bixbyite diindium trioxide, F_i–F_i pair by PBE0 (remark: F_i–F_i can rearrange into a lower defect) → transition level above valence band (-1/-2) 1.78 eV
monoclinic zirconium(IV) oxide (P2_1/c, #14), Ga_Zr defect by hybrid DFT (HSE06) → transition level above valence band (0/-1) 0.78 eV, transition level below conduction band (0/-1) 4.42 eV